Calculated properties

Crystal & Symmetry & Case & Method & Remark & Result \\
\hline
α-cristobalite SiO2(101) surface with 4.9 single silanol groups per nm² & - & band of the bend of OH bonded to Si (mixed with the motion of the slab's own bonds; the 3rd highest in wavenumber of 3 such; one mode per cell) at the reacting site after the step O-H* + HfCp(NMe2)3 → O-Hf(C5H5)(NMe2)2* + HNMe2, 1.6 nm² surface cell & r²SCAN+rVV10 & such values missed their lab check in r2SCAN+rVV10; the product may have lower forms & harmonic vibrational frequency 986 cm^-1 \\
c-silicon & - & tellurium substitutional complexed with a nitrogen substitutional, charge +1, C3v symmetry, local vibrational mode: the only one, 2-fold degenerate & PBEsol at r²SCAN's lattice & - & ω_harm (64-site cell, 1 k-point) 684 cm^-1 \\
β-silicon nitride & - & silicon-on-nitrogen antisite complexed with a magnesium-for-silicon substitution, charge 0, Cs symmetry, local vibrational mode: the only one, mostly of atoms other than the defect's Si, in a phonon gap & HSE06 at r²SCAN's lattice & its lab check passed, but had no case like this & harmonic frequency 805 cm^-1 \\
monoclinic hafnium oxide & P21/c & interstitial hydrogen complexed with a vacant oxygen site, charge -2, at a 4-fold site of O, C1 symmetry, local vibrational mode: the highest of 3 & RPBE at r²SCAN's lattice & - & harmonic frequency 1488 cm^-1 \\
Ge(100)-(2×1)-H phase with all dimers doubly occupied as H–Ge–Ge–H & - & gain peak (mostly the rock of CH3 bonded to N) in the infrared difference spectrum (after less before, reacting groups only, field normal to the surface, 20 cm-1 line width) of the step Ge-H* + Hf(NEtMe)4 → Ge-Hf(NEtMe)3* + HNEtMe, 1.3 nm² surface cell & r²SCAN+rVV10 & the product may have lower forms & harmonic vibrational frequency 1266 cm^-1 \\
4H-silicon carbide & - & scandium-for-silicon substitution complexed with a carbon-on-silicon antisite, 4H polytype, charge 0, Cs symmetry, local vibrational mode: the 2nd highest of 4 & HSE06 at r²SCAN's lattice & may lie within the host's longitudinal optical band & harmonic frequency 1013 cm^-1 \\
fluorinated α-Al2O3(1-102), with 8.2 terminal F and 8.2 bridging F per nm² & - & band of the Al-F stretch of F bonded to Al (mixed with the motion of the slab's own bonds; the higher in wavenumber of 2 such; one mode per cell), 1.2 nm² surface cell & GGA-PBEsol & such values missed their lab check in r2SCAN+rVV10 & harmonic vibrational frequency 920 cm^-1 \\
gaseous RuI3 & - & name: ruthenium triiodide & ωB97X-D3(BJ) & - & harmonic vibrational frequency of mode 1 of 6 (ascending order) 36 cm^-1; harmonic vibrational frequency of mode 2 of 6 (ascending order) 48 cm^-1; harmonic vibrational frequency of mode 3 of 6 (ascending order) 54 cm^-1; harmonic vibrational frequency of mode 4 of 6 (ascending order) 177 cm^-1; harmonic vibrational frequency of mode 5 of 6 (ascending order) 267 cm^-1; harmonic vibrational frequency of mode 6 of 6 (ascending order) 300 cm^-1 \\
wurtzite zinc oxide & - & interstitial hydrogen complexed with a nitrogen-for-oxygen substitution, charge 0, Cs symmetry, local vibrational mode: the 2nd highest of 3, a bend or wag of H across its bond to N & r²SCAN & - & harmonic frequency 814 cm^-1; harmonic vibrational frequency of the deuterated defect (H → D) 607 cm^-1; localised-mode wavenumber in the harmonic approximation for ¹⁵N rather than ¹⁴N on the defect's N site 813 cm^-1 \\
C-type scandium oxide & - & vacant scandium site complexed with a nitrogen-for-oxygen substitution, charge +2, C1 symmetry, local vibrational mode: the 3rd highest of 3 & RPBE at r²SCAN's lattice & its lab check passed, but had no case like this & harmonic frequency 797 cm^-1 \\
GaN(0001) with a full mixed monolayer on the first-layer Ga atoms (75% NH2, 25% NH3) & - & band of the N-H stretch of hydrogen-bonded NH3 bonded to Ga (the 2nd highest in wavenumber of 3 such; 3 modes per cell), 1.0 nm² surface cell & rev-vdW-DF2 & the slab has an unscreened polarization field & ω_harm (intensity-weighted mean) 3022 cm^-1 \\
gaseous NbH2 & - & name: niobium dihydride & ωB97X-D3(BJ) & - & harmonic vibrational frequency of mode 1 of 3 (ascending order) 606 cm^-1; harmonic vibrational frequency of mode 2 of 3 (ascending order) 1717 cm^-1; harmonic vibrational frequency of mode 3 of 3 (ascending order) 1720 cm^-1 \\